According to r2SCAN, S substituting for Si at the Σ3 (112)[1-10] symmetric tilt grain boundary in fluorite CoSi2 (2.89 solute atoms/nm²) (remark: the solute changed the boundary's structure) has a shortest S-Co distance of 2.22 Å, a shortest S-Si distance of 2.35 Å, a Bader charge of the S solute of -0.86 e and an expansion normal to the boundary, relative to the clean one of 0.03 Å.

At the r2SCAN level, interstitial S in CoAl intermetallic [Pm3̄m] (most favorable position, S surrounded by 4 Co and 2 Al atoms) (remark: run without spin, though r2SCAN would give the crystal moments) shows a shortest S-Co distance of 2.00 Å, a shortest S-Al distance of 2.06 Å and a distance of S from the nearest ideal Al site of 1.50 Å.